{"formula": "Si3C", "sg": "P-4m2", "xc": "DFT-r2SCAN", "shear modulus of elasticity [GPa]": 98, "Young modulus [GPa]": 235}